Simulation summary

crystal; space group; case; functional; remark; result
MgZnO2; R-3m; -1.2% biaxial strain in the (0001) plane; CHGNet 0.3.0 (machine-learned potential); -; "E_strain 2.574 meV per atom; mean in-plane stress σ_∥ (positive = tensile) -3.495 GPa"
ordered CdS0.5Se0.5; Pmn21, no. 31; +1.2% shear, axes [100] and [010]; PBEsol; -; "E_strain 0.178 meV per atom; shear stress 0.177 GPa"
ZrCe; R-3m, no. 166; ε_biax = +1.5% in the (0001) plane; SevenNet-0 (machine-learned potential); -; "E_strain 0.335 meV per atom; mean in-plane stress σ_∥ (positive = tensile) 0.117 GPa"
In6Ga2Te7S; Amm2; +2% uniaxial strain along [100]; PBEsol; -; "E_strain 2.036 meV per atom; σ_uniaxial (tensile > 0) 1.073 GPa"
MnFe2Pd3Ni6; Pmm2; +2.4% biaxial strain in the (001) plane, other dimensions held; PET-OMat-S (machine-learned potential); -; "E_strain 15.72 meV per atom; mean in-plane stress σ_∥ (positive = tensile) 7.875 GPa"
ordered W0.5Mo0.5SeTe; P-6m2, no. 187; +2.25% strain applied along the [1-100] axis; rVV10; -; "E_strain 4.764 meV per atom; σ_uniaxial (tensile > 0) 2.797 GPa"
Sn6CuAg5; P-3m1, no. 164; ε_biax = -1.5% in the (0001) plane; LDA; doubtful; E_strain 5.152 meV per atom
berndtite (SnS2); P-3m1, no. 164; ε_biax = +0.5% in the (0001) plane; MACE-MPA-0+D3(BJ) (machine-learned potential); -; "E_strain 0.620 meV per atom; mean in-plane stress σ_∥ (positive = tensile) 0.885 GPa"
CoRh; R-3m, no. 166; ε_biax = -1.5% in the (0001) plane; CHGNet 0.3.0 (machine-learned potential); -; "E_strain 7.486 meV per atom; mean in-plane stress σ_∥ (positive = tensile) -6.223 GPa"
ordered GaP0.25As0.75; Amm2, no. 38; ε_biax = -3% in the (001) plane; GFN1-xTB (tight binding); -; "E_strain 12.78 meV per atom; mean in-plane stress σ_∥ (positive = tensile) -3.003 GPa"
WMoO6; Cmm2; +3% uniaxial strain along [001]; r²SCAN; -; "E_strain 2.943 meV per atom; σ_uniaxial (tensile > 0) 2.300 GPa"
ordered W0.5Mo0.5S2; -; nanosheet, in-plane strain: +0.5%, biaxial; PBE; -; "E_strain 0.641 meV per atom; average in-plane stress (tensile positive) 0.834 N/m"
Ba2YInSe5; Cmc21; +3% biaxial strain in the (001) plane; PET-OMat-S (machine-learned potential); -; "E_strain 8.920 meV per atom; mean in-plane stress σ_∥ (positive = tensile) 1.490 GPa"
ordered CdS0.25Se0.25Te0.5; Pm, no. 6; ε_biax = +1.2% in the (001) plane; Stillinger-Weber (force field); -; "E_strain 2.450 meV per atom; mean in-plane stress σ_∥ (positive = tensile) 1.082 GPa"
MoTiSi4; F222, no. 22; +3% strain applied along the [001] axis; PET-OMat-S (machine-learned potential); -; "E_strain 13.06 meV per atom; σ_uniaxial (tensile > 0) 9.772 GPa"
h-BN; P63/mmc, no. 194; ε_biax = +1.2% in the (0001) plane; vdW-DF-cx; -; "E_strain 8.452 meV per atom; mean in-plane stress σ_∥ (positive = tensile) 12.70 GPa"
ordered Ge1.5Si1.5N4; Imm2, no. 44; -3% strain applied along the [100] axis; PET-OMat-S (machine-learned potential); -; "E_strain 13.72 meV per atom; σ_uniaxial (tensile > 0) -16.09 GPa"
TiMo; Cmmm; -2.4% uniaxial strain along [010], other dimensions held; SevenNet-l3i5 (machine-learned potential); -; "E_strain 7.345 meV per atom; σ_uniaxial (tensile > 0) -6.231 GPa"
Ga2Al2SbPAs2; Aem2; -4.5% biaxial strain in the (010) plane, other dimensions held; MACE-MPA-0 (machine-learned potential); -; "E_strain 56.74 meV per atom; mean in-plane stress σ_∥ (positive = tensile) -9.201 GPa"
MoSnSe4; -; nanosheet, uniaxial strain of +1.6% in the sheet plane, transverse to the shortest primitive vector; LDA; doubtful; E_strain 1.442 meV per atom
CoAg3; Pmm2; -3% uniaxial strain along [100]; PET-OMat-S (machine-learned potential); -; "E_strain 6.248 meV per atom; σ_uniaxial (tensile > 0) -4.356 GPa"
Mn2BiSbO6; R3, no. 146; +2.25% biaxial strain parallel to (0001), zero out-of-plane strain; PBEsol; doubtful; E_strain 10.88 meV per atom
InAuO2; R-3m, no. 166; -2% strain applied along the [11-20] axis; r²SCAN; -; "E_strain 2.710 meV per atom; σ_uniaxial (tensile > 0) -2.804 GPa"
zinc-blende GaN; F-43m; +2.4% biaxial strain in the (001) plane, other dimensions held; LDA; -; "E_strain 16.30 meV per atom; mean in-plane stress σ_∥ (positive = tensile) 9.216 GPa"
HgB2TiO6; R-3, no. 148; ε_biax = +1.5% in the (0001) plane; PBEsol; -; "E_strain 4.058 meV per atom; mean in-plane stress σ_∥ (positive = tensile) 4.410 GPa"
Ruddlesden-Popper Mo2Sr3O7; I4/mmm, no. 139; ε_biax = -1% in the (001) plane; PBE; doubtful; E_strain 2.884 meV per atom
layered perovskite TiLaKO4; -; +2% biaxial strain parallel to (001), zero out-of-plane strain; CHGNet 0.3.0 (machine-learned potential); -; "E_strain 7.034 meV per atom; mean in-plane stress σ_∥ (positive = tensile) 3.568 GPa"
Ni6Fe5Mn; P4/mmm, no. 123; ε_biax = -2% in the (001) plane; MACE-MPA-0 (machine-learned potential); -; "E_strain 7.189 meV per atom; mean in-plane stress σ_∥ (positive = tensile) -5.252 GPa"
InZnScO4; R3m, no. 160; ε_biax = +0.5% in the (0001) plane; rev-vdW-DF2; -; "E_strain 0.641 meV per atom; mean in-plane stress σ_∥ (positive = tensile) 1.505 GPa"
PdCo2; P-3m1, no. 164; -3% biaxial strain parallel to (0001), zero out-of-plane strain; MEAM (force field); -; "E_strain 39.04 meV per atom; mean in-plane stress σ_∥ (positive = tensile) -18.33 GPa"
δ′-Ti2N; I41/amd; +3% biaxial strain in the (001) plane; optB88-vdW; doubtful: it includes the strain energy of another functional's geometry; E_strain 6.326 meV per atom
MoZrN2; P-6m2, no. 187; [1-100] axis strained by +1%, remaining dimensions unchanged; PET-OMAD-S (machine-learned potential); -; "E_strain 1.343 meV per atom; σ_uniaxial (tensile > 0) 4.022 GPa"